Computed values

1. ordered InTe0.5S0.5, ultrathin sheet: PBEsol electron affinity 3.8 eV
2. Au [Fm-3m], (111) surface, 7.1 Å film: PBE+SOC density of states within about 0.2 eV of the Fermi level 0.328 states/eV per atom
3. monoclinic CdHgZn2S4(010) [Cm, No. 8], 5.9 Å thick layer: PBEsol surface energy 0.4 J/m2
4. 1T-hafnium diselenide [P-3m1, No. 164], ultrathin sheet, 2 ML: PBE+D3(BJ) electron affinity 5.0 eV
5. AlIn2GaO6 [R3]: PBEsol formation energy -2.1 eV/atom
6. Bi2Te3-type diindium tritelluride: PBE+D3(BJ) lattice constant a 4.285 Å, lattice constant c 28.28 Å, density 6.784 g/cm³, mean distance to the nearest neighbour 2.951 Å, mean spacing of the layers 9.425 Å; vs measured: a = 4.27, c = 29.65 Å (tetradymite type, high-pressure phase); In2Te3 (F-43m): density 5.75 g/cm³
7. LiBiBr4 [C2/m], sheet, 1 layer: PBEsol+D3(BJ) theoretical smallest direct gap 2.652 eV
8. tetragonal AIS(110), 4.1 Å thick layer: PET-OMat-S+D3(BJ) (machine-learned potential) surface energy 0.5 J/m2